Computed values

| Crystal | Space group | Theory | Total magnetic moment per atom [Bohr magnetons per atom] |
|---|---|---|---|
| RhVO4 | Cmcm | r2SCAN+U | 0.00 |